{"formula": "D019 Fe3Ga", "sg": "P6_3/mmc, No. 194", "xc": "r²SCAN", "calculated density [g/cc]": 8.11, "decomposition energy ΔE_d (compound minus competing phases) [meV atom⁻¹]": 39, "E_coh per atom [eV per atom]": 4.29, "N(E_F) [per eV per atom]": 0.48}
{"formula": "baddeleyite-type lutetium oxyfluoride", "xc": "r2SCAN+rVV10", "calculated density [g/cc]": 8.83, "decomposition energy ΔE_d (compound minus competing phases) [meV atom⁻¹]": -14, "E_coh per atom [eV per atom]": 6.97}
{"formula": "La2Al2Si3", "sg": "C2/m", "xc": "r²SCAN", "calculated density [g/cc]": 4.25, "decomposition energy ΔE_d (compound minus competing phases) [meV atom⁻¹]": 72, "E_coh per atom [eV per atom]": 4.72, "N(E_F) [per eV per atom]": 0.48}
{"formula": "Fe3B2", "sg": "Cmmm", "xc": "r²SCAN", "calculated density [g/cc]": 7.00, "decomposition energy ΔE_d (compound minus competing phases) [meV atom⁻¹]": 31, "E_coh per atom [eV per atom]": 5.49, "N(E_F) [per eV per atom]": 0.41}